formula  space group  system  theory  remark  result
Ti$_5$Mo$_4$Ni  No. 123  -  LDA  -  mean density of states in a window of roughly ±0.2 eV centred on E$_F$ 1.291 states/eV per atom
Co7Al  Fm-3m  -  revTPSS  -  mean density of states in a window of roughly ±0.2 eV centred on E$_F$ 1.042 states/eV per atom; spin polarization ratio near the Fermi energy -61.34 %; max. atomic spin moment m$_s$ 1.690 Bohr magnetons
Ba$_6$MgAu  No. 139  -  r2SCAN-L  -  mean density of states in a window of roughly ±0.2 eV centred on E$_F$ 1.210 states/eV per atom
HfWSe$_2$Te$_2$  No. 156  under an applied pressure of 1.5 GPa  LDA  -  mean density of states in a window of roughly ±0.2 eV centred on E$_F$ 0.309 states/eV per atom
Co4Pt5Cu  P4/mmm  -  HISS  -  mean density of states in a window of roughly ±0.2 eV centred on E$_F$ 0.329 states/eV per atom; spin polarization ratio near the Fermi energy -35.69 %; max. atomic spin moment m$_s$ 2.457 Bohr magnetons
AuCu$_2$GaS$_4$  No. 121  -  optB88-vdW  -  mean density of states in a window of roughly ±0.2 eV centred on E$_F$ 0.653 states/eV per atom
Co$_2$PtNi$_2$Al$_5$  No. 99  -  HSE06  -  mean density of states in a window of roughly ±0.2 eV centred on E$_F$ 0.236 states/eV per atom
BaPdZn3  Pm-3m  -  PBEsol  -  mean density of states in a window of roughly ±0.2 eV centred on E$_F$ 0.553 states/eV per atom; isotropic shear modulus μ (Hill approximation) 23.98 GPa; Young's modulus (Voigt–Reuss–Hill average) 63.73 GPa; elastic stiffness c11 154.7 GPa; elastic stiffness c12 15.79 GPa; elastic stiffness c44 9.48 GPa
W$_3$Ta$_2$TiAl$_2$  No. 6  -  optPBE-vdW  -  mean density of states in a window of roughly ±0.2 eV centred on E$_F$ 1.084 states/eV per atom
Sc$_5$SiSeS$_3$  No. 8  -1.2% (010) biaxial strain  HSE06  -  mean density of states in a window of roughly ±0.2 eV centred on E$_F$ 0.347 states/eV per atom; E(ε) − E(0) 4.201 meV per atom; average in-plane stress (tensile positive) -3.081 GPa
BaSrMnZn2As2O2  I4mm, no. 107  -0.5% biaxial strain in the (001) plane  r2SCAN  -  mean density of states in a window of roughly ±0.2 eV centred on E$_F$ 0.061 states/eV per atom; spin polarization ratio near the Fermi energy 31.74 %; max. atomic spin moment m$_s$ 4.339 Bohr magnetons; E(ε) − E(0) 0.723 meV per atom; average in-plane stress (tensile positive) -0.975 GPa
Co$_3$Ge$_2$S$_2$  No. 166  -  PBEsol  -  mean density of states in a window of roughly ±0.2 eV centred on E$_F$ 0.631 states/eV per atom; spin polarization ratio near the Fermi energy 13.61 %; max. atomic spin moment m$_s$ 0.150 Bohr magnetons
zirconium(IV) telluride  No. 186  uniaxial strain ε = +3.6% along [11$\bar{2}$0]  HSE06+D3(BJ)  -  mean density of states in a window of roughly ±0.2 eV centred on E$_F$ 0.130 states/eV per atom
Ca$_2$Pd$_3$AgGa$_4$  No. 115  +1% (001) biaxial strain  r2SCAN  -  mean density of states in a window of roughly ±0.2 eV centred on E$_F$ 0.525 states/eV per atom; average in-plane stress (tensile positive) 0.293 GPa
TaW3Cu2  Cmmm  +1.5% uniaxial strain along [010]  HISS  -  mean density of states in a window of roughly ±0.2 eV centred on E$_F$ 0.553 states/eV per atom; E(ε) − E(0) 2.932 meV per atom; uniaxial normal stress (compression negative) 4.315 GPa
WIrNi$_4$  No. 216  -1.5% (001) biaxial strain  r2SCAN  -  mean density of states in a window of roughly ±0.2 eV centred on E$_F$ 1.003 states/eV per atom; E(ε) − E(0) 8.776 meV per atom; average in-plane stress (tensile positive) -8.055 GPa
Pd$_3$Ag$_2$Bi  No. 65  in the unit cell of Pd$_3$Ag$_2$Sn  OFR2  -  mean density of states in a window of roughly ±0.2 eV centred on E$_F$ 0.423 states/eV per atom
6R-TaSe2  R3m  -  HSE06+D3(BJ)  -  mean density of states in a window of roughly ±0.2 eV centred on E$_F$ 0.482 states/eV per atom
palladium ditelluride  No. 164  +1.5% shear deformation between [0001] and [1$\bar{1}$00]  AM05  -  mean density of states in a window of roughly ±0.2 eV centred on E$_F$ 0.504 states/eV per atom; average electron speed at the Fermi level 6.329 10⁵ m/s; E(ε) − E(0) 0.269 meV per atom; σ$_{shear}$ 0.326 GPa
SnPt$_2$STe$_4$Se  No. 8  -  revTPSS  -  mean density of states in a window of roughly ±0.2 eV centred on E$_F$ 0.195 states/eV per atom
VAu$_2$Ag$_6$  No. 12  -  PBEsol  not the ground state  mean density of states in a window of roughly ±0.2 eV centred on E$_F$ 0.577 states/eV per atom; spin polarization ratio near the Fermi energy 35.72 %; max. atomic spin moment m$_s$ 2.287 Bohr magnetons
HfZrIr$_2$Co$_2$Cd$_2$  No. 115  -  PBEsol  -  mean density of states in a window of roughly ±0.2 eV centred on E$_F$ 0.381 states/eV per atom; isotropic shear modulus μ (Hill approximation) 61.87 GPa; Young's modulus (Voigt–Reuss–Hill average) 167.6 GPa; elastic stiffness c11 298.6 GPa; elastic stiffness c12 103.0 GPa; elastic stiffness c13 171.5 GPa
In2BiSe  P4/mmm  -  r2SCAN  -  mean density of states in a window of roughly ±0.2 eV centred on E$_F$ 0.350 states/eV per atom; average electron speed at the Fermi level 9.565 10⁵ m/s
LaY$_3$Co$_2$In$_2$  No. 8  -  PBEsol  -  mean density of states in a window of roughly ±0.2 eV centred on E$_F$ 0.756 states/eV per atom